DFT results

Bi2CuMnO6 in C2 by r2SCAN+U and HSE06 => ε_s 39
Au3Sb4Tb3 in I-43d, at 300 K by r²SCAN => phonon thermal conductivity 1.3 W/m·K, lattice thermal conductivity κ_pure of isotopically pure material 1.4 W/m·K, lattice contribution to the thermal conductivity with 100 nm grains 0.86 W/m·K, thermal diffusivity due to phonons 0.80 mm²/s, isochoric volumetric heat capacity 1.67 MJ/(m³ K), anharmonic linewidth/frequency (heat-capacity-weighted, %) 1.6
Sm2Co(SO4)2(TeO3)2 in P-1 by HSE => ε_∞ 3.17, real part of the refractive index 1.78, birefringence 0.105, reflectance R (hν < E_g) 0.079, electronic polarizability 29.7 Å³ per formula unit
Cr2K2O8Sr in R-3m, holes in the valence band by r2SCAN+SOC => thermopower at 900 K for a doping level of 1e+18 cm⁻³ 823 μV K⁻¹, thermopower at 900 K for a doping level of 1e+19 cm⁻³ 625 μV K⁻¹, thermopower at 900 K for a doping level of 1e+20 cm⁻³ 427 μV K⁻¹, thermopower at 900 K for a doping level of 1e+21 cm⁻³ 234 μV K⁻¹
Ca6N5Ni in P6_3/mcm by r2SCAN and HSE06 => band center of the strongest IR absorption 636 cm-1, IR intensity of the most intense mode 2648 km/mol, IR intensity summed over all modes 10259 km/mol, wavenumber of the highest-lying longitudinal polar phonon 695 cm-1
NbO2 in P2_1/c by r²SCAN => band center of the strongest IR absorption 456 cm-1, IR intensity of the most intense mode 789 km/mol, IR intensity summed over all modes 4499 km/mol, wavenumber of the highest-lying longitudinal polar phonon 743 cm-1
PNF2 in Cmc21 by r2SCAN+rVV10 => highest lattice vibrational frequency 1482 cm-1, highest zone-center longitudinal optical phonon frequency 1482 cm-1, average phonon frequency 509 cm-1, Θ_D from the first moment of the phonon DOS 976 K, maximum phonon gap 298 cm-1, zero-point energy correction 94.6 meV atom⁻¹
Al4P6S18 in C2 by r2SCAN+rVV10 => E above hull 0.0 meV atom⁻¹, energy of cohesion 3.90 eV/atom, density ρ 2.52 g/cm^3
C8H18ClLiN2O4 in Fdd2 by r2SCAN+rVV10 (remark: without LO-TO splitting) => ω_max(Γ) 3163 cm-1
Cu3O4Ti in C2/m by HSE => ε_∞ 5.55, real part of the refractive index 2.36, birefringence 0.318, reflectance R (hν < E_g) 0.163, electronic polarizability 13.7 Å³ per formula unit
BaF5ISn2 in Pmma, holes in the valence band by r2SCAN+SOC => thermopower at 900 K for a doping level of 1e+18 cm⁻³ 642 μV K⁻¹, thermopower at 900 K for a doping level of 1e+19 cm⁻³ 444 μV K⁻¹, thermopower at 900 K for a doping level of 1e+20 cm⁻³ 248 μV K⁻¹, thermopower at 900 K for a doping level of 1e+21 cm⁻³ 90 μV K⁻¹
YTiSbO6 in P-31c, at 300 K by r²SCAN => median mean free path (MFP) of heat-conducting phonons 39 nm, median group velocity v_g of the heat carriers 3.2 km/s, median heat-carrier lifetime 11 ps